Relaxed structures from a DFT study of the In vacancy at the In core of the 30° Shockley partial in InP (F-43m)

They can include metastable forms and reference structures, such as a clean host or a free molecule. Learned potentials proposed many of the starting structures, and made any amorphous part.

The defect in the dipole's cell (In287P288, charge -3), relaxed in r2SCAN:
575
Lattice="22.3452 -20.4671 0.9988 21.172 20.4671 -0.9253 0 0 16.707" pbc="T T T"
P 13.003 9.798 -0.404
P 27.517 9.775 -0.256
In 15.43 10.645 -0.276
In 29.916 10.633 -0.341
P 15.458 13.205 -0.255
P 17.896 6.392 -0.224
P 25.15 6.374 -0.187
In 20.315 7.23 -0.187
In 27.56 7.217 -0.246
P 20.284 9.787 -0.208
In 22.698 10.631 -0.203
P 22.697 13.188 -0.168
In 25.104 14.037 -0.201
In 17.879 14.057 -0.177
P 22.823 2.97 -0.098
In 17.972 3.838 -0.148
In 25.233 3.817 -0.118
P 17.948 16.613 -0.085
P 25.13 16.592 -0.118
In 20.371 17.473 -0.064
In 15.858 0.442 0.037
In 22.963 0.416 0.04
P 13.519 -0.479 0.136
P 27.965 -0.394 0.08
In 20.711 -2.98 0.174
In 30.459 0.453 0.158
In 13.548 -3.032 0.291
In 28.033 -2.947 0.263
P 30.534 -7.212 0.395
P 32.986 -3.7 0.408
In 11.179 -6.566 0.482
In 32.943 -6.265 0.496
P 11.225 -4.05 0.493
P 8.741 -7.29 0.619
In 6.348 -3.003 0.738
In 35.438 -2.773 0.805
P 6.39 -0.441 0.877
In 4.054 0.469 0.99
P 42.935 -0.436 1.096
P 35.327 -0.256 1.1
In 40.528 0.415 1.16
P 4.4 3.005 1.238
In 6.857 3.833 1.304
P 6.92 6.393 1.417
In 35.807 3.872 1.479
P 35.968 6.432 1.539
P 9.967 -0.637 1.646
In 9.36 7.214 1.616
P 33.578 2.745 1.694
P 11.89 2.924 1.718
In 31.168 7.27 1.705
P 31.136 9.821 1.732
In 11.793 10.689 1.664
In 14.302 3.826 1.848
P 14.243 6.386 1.764
P 28.772 6.388 1.835
P 16.651 9.794 1.822
In 26.315 10.626 1.839
In 28.841 3.823 1.892
P 21.529 6.379 1.908
In 16.667 7.234 1.853
In 23.942 7.223 1.899
P 23.906 9.781 1.883
In 19.071 10.639 1.879
P 19.088 13.197 1.911
P 26.306 13.182 1.873
In 21.502 14.048 1.93
P 19.191 2.978 1.961
P 26.437 2.967 1.972
In 21.604 3.823 1.978
P 21.562 16.606 2.018
In 23.973 17.47 1.996
P 24.204 -0.435 2.124
In 12.241 0.411 2.142
In 19.357 0.428 2.139
In 26.617 0.409 2.091
In 21.926 -16.62 2.237
P 16.956 -0.426 2.185
P 19.526 -17.487 2.278
P 22.005 -14.059 2.327
In 24.419 -13.205 2.336
In 22.001 -6.387 2.338
P 21.94 -3.832 2.266
In 17.106 -2.979 2.298
In 24.356 -2.987 2.276
P 31.781 -0.241 2.258
In 17.191 -13.2 2.382
P 17.204 -10.641 2.418
P 24.45 -10.644 2.369
In 19.609 -9.792 2.369
In 26.871 -9.79 2.415
P 19.589 -7.235 2.354
P 26.873 -7.229 2.387
In 14.755 -6.407 2.443
P 14.713 -3.85 2.404
P 29.285 -3.797 2.368
In 31.684 -2.768 2.416
In 29.298 -6.354 2.461
In 9.964 -3.098 2.482
P 31.726 -10.676 2.56
In 12.378 -9.824 2.559
P 12.36 -7.272 2.605
P 34.155 -7.205 2.599
In 7.536 -6.439 2.714
In 36.581 -6.359 2.809
P 7.56 -3.888 2.777
In 7.826 0.426 2.817
P 36.629 -3.802 2.88
In 39.065 -2.972 2.997
P 2.962 -0.437 3.098
In 0.57 0.436 3.148
In 36.763 0.438 3.081
P 39.209 -0.413 3.189
P 8.13 2.932 3.376
P 37.079 2.983 3.513
In 32.405 3.879 3.604
In 34.762 7.252 3.636
In 10.591 3.727 3.748
P 10.584 6.315 3.726
P 32.355 6.435 3.781
In 13 7.221 3.835
P 13.004 9.796 3.772
In 29.93 10.65 3.828
In 27.562 7.233 3.919
P 27.526 9.791 3.92
In 15.426 10.656 3.897
P 15.444 13.221 3.91
In 30.143 0.396 4.038
P 15.53 2.973 3.974
P 30.027 2.978 3.982
In 17.956 3.82 4.033
In 25.226 3.82 4.046
P 17.89 6.379 3.954
P 25.155 6.379 3.986
In 20.309 7.225 3.991
P 20.287 9.784 3.968
In 22.701 10.634 3.975
P 22.714 13.194 4.008
In 17.87 14.059 3.994
In 25.124 14.051 3.976
P 22.822 2.971 4.075
P 17.931 16.618 4.08
P 25.188 16.613 4.056
In 20.352 17.473 4.109
P 20.594 -0.435 4.215
P 27.754 -0.446 4.231
In 15.664 0.426 4.235
In 22.991 0.419 4.2
P 23.124 -17.473 4.324
In 25.544 -16.612 4.333
In 20.725 -2.988 4.348
In 18.295 -16.63 4.361
P 25.625 -14.054 4.429
In 20.788 -13.209 4.419
P 23.212 -7.24 4.434
In 18.379 -6.396 4.445
P 18.323 -3.841 4.379
P 25.575 -3.841 4.385
In 28.001 -2.989 4.415
P 13.227 -0.436 4.363
P 18.383 -14.065 4.458
In 28.052 -13.207 4.497
P 20.812 -10.648 4.456
P 28.088 -10.644 4.515
In 15.997 -9.808 4.516
In 23.226 -9.798 4.453
P 15.977 -7.254 4.514
In 25.632 -6.396 4.461
In 13.48 -2.985 4.471
P 13.599 -10.667 4.615
In 30.516 -9.789 4.628
P 30.526 -7.218 4.571
P 32.962 -3.741 4.552
In 11.116 -6.362 4.667
In 32.946 -6.313 4.664
P 11.063 -3.772 4.688
P 8.735 -7.263 4.794
In 6.433 -3 4.908
In 35.403 -2.973 4.978
P 6.726 -0.441 5.005
In 4.283 0.428 5.134
P 35.693 -0.419 5.308
P 42.826 -0.431 5.261
In 40.418 0.435 5.293
P 4.439 2.984 5.405
In 6.88 3.818 5.46
In 35.954 3.877 5.625
P 6.931 6.382 5.581
In 33.481 0.657 5.678
P 35.961 6.431 5.721
P 33.522 3.147 5.815
In 9.364 7.212 5.784
In 11.794 10.68 5.842
P 11.845 2.886 5.923
P 14.232 6.365 5.946
In 31.151 7.263 5.87
P 31.133 9.815 5.902
In 14.274 3.796 6.038
In 28.814 3.835 6.036
P 28.757 6.394 6.009
In 16.657 7.224 6.028
P 16.647 9.788 5.991
In 26.313 10.619 6.017
P 19.197 2.976 6.135
P 26.418 2.973 6.148
P 21.531 6.376 6.084
In 23.944 7.219 6.074
P 23.904 9.776 6.06
In 19.069 10.635 6.051
P 19.088 13.196 6.076
P 26.3 13.174 6.056
In 21.504 14.049 6.098
In 21.609 3.82 6.155
P 21.567 16.609 6.177
In 23.978 17.479 6.151
P 16.975 -0.436 6.284
P 24.157 -0.444 6.318
P 31.326 -0.443 6.253
In 19.371 0.425 6.277
In 26.549 0.421 6.294
P 19.493 -17.479 6.445
In 21.904 -16.619 6.412
P 21.992 -14.06 6.502
In 24.407 -13.202 6.513
P 24.441 -10.644 6.545
In 19.606 -9.798 6.549
P 19.582 -7.24 6.539
In 21.994 -6.395 6.519
P 14.712 -3.86 6.532
P 21.929 -3.839 6.451
P 29.247 -3.821 6.545
In 17.104 -2.988 6.454
In 24.344 -2.995 6.457
In 17.192 -13.2 6.557
P 17.198 -10.643 6.602
In 26.865 -9.799 6.595
P 26.86 -7.239 6.564
In 14.759 -6.415 6.599
In 29.285 -6.382 6.642
In 31.687 -2.969 6.607
In 12.096 0.396 6.556
P 31.726 -10.68 6.735
In 12.374 -9.832 6.693
P 12.36 -7.282 6.695
P 34.155 -7.214 6.783
In 7.53 -6.454 6.904
In 9.93 -3.096 6.914
In 36.584 -6.379 6.998
P 7.531 -3.908 6.998
P 36.625 -3.814 7.09
In 39.07 -2.991 7.175
P 2.978 -0.423 7.179
In 0.575 0.436 7.247
In 7.682 0.447 7.232
P 39.245 -0.432 7.395
In 36.85 0.461 7.493
P 8.088 2.967 7.577
P 9.932 -0.629 7.747
P 37.073 3.009 7.729
In 34.763 7.274 7.827
In 10.563 3.746 7.938
P 10.573 6.328 7.905
In 32.341 3.909 7.961
P 32.351 6.458 7.955
In 12.996 7.221 8.011
P 13.003 9.795 7.951
In 29.917 10.628 8.004
P 15.563 2.976 8.149
P 29.982 3.001 8.15
P 17.898 6.39 8.129
In 27.555 7.218 8.109
P 20.284 9.785 8.144
P 27.517 9.774 8.1
In 15.43 10.644 8.071
P 15.457 13.208 8.087
In 17.975 3.836 8.208
In 25.226 3.816 8.24
P 25.148 6.373 8.168
In 20.317 7.228 8.167
In 22.699 10.629 8.152
P 22.697 13.187 8.184
In 25.104 14.035 8.152
In 17.883 14.051 8.168
P 17.953 16.61 8.25
P 25.129 16.591 8.233
In 30.131 0.459 8.319
P 22.819 2.967 8.259
In 20.377 17.474 8.281
P 20.547 -0.432 8.403
P 27.754 -0.443 8.387
In 15.863 0.441 8.393
In 22.953 0.413 8.397
P 23.125 -17.476 8.483
In 25.549 -16.616 8.49
In 20.707 -2.985 8.527
P 13.523 -0.48 8.492
In 18.31 -16.623 8.55
P 18.381 -14.062 8.638
P 25.625 -14.058 8.594
In 20.789 -13.21 8.599
P 20.813 -10.65 8.634
In 23.227 -9.801 8.633
P 23.212 -7.243 8.612
In 18.364 -6.391 8.624
In 25.631 -6.398 8.641
P 18.299 -3.834 8.558
P 25.572 -3.842 8.562
In 13.55 -3.034 8.645
In 27.993 -2.989 8.607
In 28.056 -13.222 8.665
P 28.088 -10.656 8.69
In 15.984 -9.799 8.696
P 15.957 -7.242 8.694
P 13.574 -10.635 8.791
In 30.515 -9.8 8.806
P 30.524 -7.227 8.751
In 11.18 -6.569 8.835
P 11.227 -4.052 8.848
P 32.973 -3.749 8.757
In 32.947 -6.328 8.851
P 8.742 -7.294 8.97
In 6.348 -3.005 9.091
In 35.416 -2.918 9.187
P 6.387 -0.442 9.226
In 4.051 0.469 9.335
P 42.925 -0.432 9.423
In 40.522 0.429 9.467
P 35.59 -0.376 9.564
P 4.399 3.004 9.589
In 6.856 3.832 9.657
P 6.919 6.391 9.771
In 35.913 3.883 9.855
P 35.965 6.436 9.901
P 9.968 -0.638 9.999
P 33.511 3.12 10.04
In 9.359 7.211 9.97
In 11.794 10.677 10.024
P 11.891 2.924 10.072
P 14.243 6.386 10.119
In 31.152 7.279 10.062
P 31.135 9.826 10.082
In 14.303 3.826 10.202
P 28.766 6.384 10.194
In 16.668 7.234 10.205
P 16.65 9.794 10.172
P 23.907 9.779 10.239
In 19.071 10.638 10.23
In 26.316 10.624 10.197
P 26.305 13.181 10.228
P 19.196 2.977 10.319
P 26.434 2.968 10.336
In 21.61 3.821 10.341
In 28.834 3.824 10.28
P 21.531 6.378 10.265
In 23.945 7.22 10.259
P 19.086 13.197 10.261
In 21.501 14.049 10.281
In 23.972 17.471 10.346
P 31.257 -0.446 10.411
P 21.56 16.608 10.367
P 16.964 -0.426 10.542
P 24.181 -0.441 10.492
In 12.243 0.411 10.495
In 19.367 0.427 10.503
In 26.581 0.414 10.483
P 19.512 -17.481 10.622
In 21.921 -16.622 10.584
P 21.932 -3.837 10.622
In 24.347 -2.993 10.637
P 21.998 -14.062 10.678
In 17.196 -13.197 10.741
In 24.415 -13.212 10.689
P 24.441 -10.652 10.722
In 19.607 -9.795 10.724
P 19.584 -7.239 10.709
P 26.854 -7.247 10.741
In 21.995 -6.392 10.694
P 29.23 -3.838 10.726
In 17.108 -2.98 10.653
In 33.511 0.661 10.738
P 17.2 -10.641 10.773
In 26.864 -9.806 10.77
In 14.756 -6.407 10.797
In 29.278 -6.394 10.822
P 14.715 -3.851 10.758
In 9.963 -3.101 10.835
In 31.65 -2.949 10.781
P 31.725 -10.68 10.916
In 12.38 -9.826 10.916
P 12.361 -7.275 10.958
P 34.161 -7.216 10.965
In 7.536 -6.442 11.068
P 7.559 -3.89 11.13
In 36.595 -6.39 11.171
In 7.819 0.427 11.165
P 36.655 -3.833 11.253
In 39.1 -3.004 11.352
P 2.961 -0.436 11.441
In 0.569 0.438 11.485
P 39.365 -0.455 11.552
In 36.974 0.381 11.643
P 8.13 2.931 11.729
P 37.093 2.962 11.9
In 34.781 7.259 12.02
In 10.591 3.727 12.102
P 10.582 6.314 12.08
P 13.003 9.794 12.132
In 32.397 3.977 12.185
P 32.351 6.508 12.152
In 12.999 7.219 12.19
In 29.932 10.647 12.188
P 15.531 2.974 12.328
P 30.049 2.968 12.35
P 17.889 6.38 12.307
P 25.162 6.375 12.346
In 20.309 7.227 12.345
In 27.569 7.227 12.292
P 20.285 9.786 12.321
P 27.529 9.786 12.277
In 15.428 10.645 12.252
In 22.7 10.636 12.328
P 15.45 13.207 12.274
In 25.122 14.053 12.329
P 22.835 2.971 12.438
In 17.957 3.821 12.387
In 25.243 3.816 12.428
P 22.711 13.197 12.361
In 17.875 14.048 12.353
P 17.942 16.603 12.446
P 25.184 16.615 12.409
In 20.359 17.468 12.466
P 20.61 -0.431 12.581
P 27.757 -0.447 12.603
In 15.666 0.426 12.589
In 23.014 0.42 12.588
In 30.153 0.392 12.572
P 23.119 -17.472 12.671
In 18.308 -16.63 12.729
In 25.542 -16.612 12.684
P 18.326 -3.838 12.735
P 25.573 -3.841 12.742
In 20.729 -2.984 12.708
P 13.229 -0.436 12.715
P 18.386 -14.065 12.816
P 25.625 -14.054 12.781
In 20.792 -13.21 12.775
P 20.813 -10.648 12.81
In 23.227 -9.798 12.808
P 23.21 -7.24 12.789
In 18.382 -6.393 12.802
In 25.631 -6.396 12.82
In 13.481 -2.985 12.824
In 27.997 -2.991 12.8
In 28.052 -13.206 12.851
P 28.09 -10.643 12.87
In 16.004 -9.802 12.876
P 15.98 -7.249 12.869
P 30.533 -7.214 12.928
P 32.989 -3.718 12.917
P 13.606 -10.661 12.972
In 30.519 -9.787 12.985
In 11.116 -6.361 13.02
In 32.954 -6.299 13.025
P 11.063 -3.772 13.04
P 8.735 -7.264 13.148
In 6.431 -3 13.26
In 35.464 -2.956 13.361
P 6.722 -0.44 13.356
In 4.277 0.429 13.485
In 33.631 0.651 13.549
P 42.881 -0.439 13.62
In 40.491 0.436 13.689
P 35.893 -0.468 13.791
P 4.436 2.985 13.757
In 6.878 3.818 13.813
P 6.93 6.383 13.935
In 35.965 3.865 14.04
P 35.982 6.428 14.09
In 9.364 7.214 14.138
P 33.571 3.112 14.247
In 11.79 10.692 14.198
P 11.844 2.886 14.275
P 14.232 6.365 14.3
In 31.157 7.273 14.274
P 16.647 9.786 14.35
P 31.135 9.824 14.267
In 14.273 3.797 14.392
In 28.868 3.81 14.448
P 21.531 6.379 14.437
P 28.771 6.376 14.372
In 16.657 7.224 14.382
In 23.944 7.221 14.429
P 23.904 9.778 14.413
In 19.068 10.635 14.408
In 26.313 10.621 14.371
P 19.088 13.195 14.44
P 26.299 13.176 14.409
P 19.198 2.979 14.488
P 26.456 2.968 14.519
In 21.61 3.823 14.51
In 21.503 14.05 14.455
P 21.566 16.608 14.539
In 23.977 17.48 14.508
P 16.976 -0.433 14.639
P 31.516 -0.355 14.643
In 19.371 0.428 14.633
P 24.223 -0.429 14.697
In 26.643 0.416 14.724
P 19.505 -17.474 14.809
In 21.911 -16.615 14.768
P 21.942 -3.83 14.808
In 17.105 -2.985 14.809
In 24.358 -2.983 14.821
P 21.999 -14.055 14.857
In 17.204 -13.194 14.922
In 24.413 -13.196 14.868
P 24.448 -10.637 14.899
In 19.614 -9.79 14.906
P 19.59 -7.233 14.894
P 26.872 -7.227 14.917
In 22.002 -6.386 14.876
P 14.713 -3.857 14.886
P 29.278 -3.798 14.902
In 12.092 0.394 14.905
P 17.208 -10.637 14.959
In 26.871 -9.788 14.95
P 12.361 -7.277 15.048
In 14.76 -6.411 14.955
In 29.297 -6.358 14.998
In 31.713 -2.889 14.971
P 31.726 -10.677 15.091
In 12.377 -9.826 15.051
P 34.152 -7.202 15.145
In 7.53 -6.454 15.258
In 9.928 -3.093 15.265
In 36.587 -6.384 15.362
P 7.529 -3.907 15.35
P 36.64 -3.838 15.469
In 39.075 -2.989 15.539
P 2.988 -0.423 15.541
In 0.587 0.437 15.623
In 7.68 0.447 15.585
P 39.334 -0.443 15.772
P 8.086 2.967 15.929
In 36.926 0.394 15.989
P 9.932 -0.628 16.096
P 37.104 2.983 16.118
In 34.764 7.284 16.186
In 10.562 3.746 16.291
P 10.573 6.328 16.259
P 32.373 6.428 16.326
In 12.995 7.225 16.364
P 15.561 2.976 16.501
P 30.069 2.987 16.534
In 32.474 3.857 16.455
P 23.128 -17.473 16.841
In 25.551 -16.614 16.845
P 20.554 -0.427 16.755
In 18.307 -16.624 16.922
P 25.629 -14.054 16.948
P 18.303 -3.829 16.912
P 25.607 -3.817 16.916
P 18.397 -14.06 16.996
In 20.799 -13.203 16.955
In 28.059 -13.215 17.019
P 20.824 -10.642 16.989
P 28.093 -10.648 17.043
In 23.237 -9.788 16.987
P 15.961 -7.237 17.048
P 23.229 -7.229 16.966
In 18.368 -6.386 16.978
In 25.65 -6.376 16.996
P 13.579 -10.625 17.144
In 15.989 -9.794 17.051
In 30.519 -9.784 17.16
